We ran r²SCAN on hexagonal TaCrGe (space group P6̄2m, no. 189) (no spin) and found that its compression modulus is 225 GPa. We ran r²SCAN on hexagonal ScBeSi (space group P6₃/mmc, no. 194) and found that its compression modulus is 105 GPa. When monoclinic Ni₄GeSi (space group P2₁/m, no. 11) (no spin) is calculated with r²SCAN, the compression modulus is 196 GPa. We ran r²SCAN on RuZn6 (space group Fm-3m) and found that its compression modulus is 121 GPa. We ran r²SCAN on orthorhombic LaNi₄Pt (space group Cmmm, no. 65) and found that its compression modulus is 158 GPa. When triclinic AlMoO₄ (space group P1̄, no. 2) is calculated with r²SCAN+U, the compression modulus is 230 GPa. When CuCoO2(OH)2 (space group Pm) is calculated with r²SCAN+rVV10, the compression modulus is 182 GPa. We ran r²SCAN on monoclinic CdSbS₂Br (space group C2/m, no. 12) and found that its compression modulus is 33 GPa. We ran GGA-PBE on cubic TbOH (space group F4̄3m, no. 216) and found that its compression modulus is 126 GPa. When tetragonal Ca₃Al₂B₁₄ (space group I4/mmm, no. 139) (no spin) is calculated with r²SCAN, the compression modulus is 136 GPa. When tetragonal Fe₂CoGe (space group P4/nmm, no. 129) is calculated with r²SCAN, the compression modulus is 176 GPa. We ran r²SCAN on monoclinic yttrium metaborate (space group P2₁, no. 4) and found that its compression modulus is 153 GPa. When KBa2Cu3As3 (space group P-62m) is calculated with r²SCAN+rVV10, the compression modulus is 56 GPa. When orthorhombic lithium gallium hydride (space group C222₁, no. 20) is calculated with r²SCAN, the compression modulus is 6 GPa. When Fe2O3 (haematite, R-3c) is measured, the bulk modulus is 222 GPa (298 K, with K' = 4.53). When Rh2O3(II)-type ferric oxide (space group Pbcn, no. 60) is calculated with r²SCAN+U, the compression modulus is 215 GPa. When rhombohedral La₃MnAs₃O (space group R3m, no. 160) is calculated with r²SCAN, the compression modulus is 74 GPa. We ran GGA-PBE on tetragonal YCo₂B₂ (space group I4/mmm, no. 139) and found that its compression modulus is 144 GPa. When monoclinic Nb₅MoN₃ (space group Cm, no. 8) is calculated with r²SCAN, the compression modulus is 277 GPa. When ZrBH (space group Cmcm) is calculated with GGA-PBE, the compression modulus is 171 GPa. We ran GGA-PBE on hexagonal Na₂Nb₃B₁₀ (space group P6/mmm, no. 191) and found that its compression modulus is 154 GPa. When hexagonal Ti₂B₂C (space group P6₃/mmc, no. 194) is calculated with r²SCAN, the compression modulus is 255 GPa. We ran r²SCAN on tetragonal Ta₆FeNi₂ (space group I4/mcm, no. 140) and found that its compression modulus is 232 GPa. We ran r²SCAN+rVV10 on monoclinic metatelluric acid (space group P2₁/c, no. 14) and found that its compression modulus is 55 GPa. We ran GGA-PBE on orthorhombic Sc₂RuB₆ (space group Pmma, no. 51) and found that its compression modulus is 220 GPa.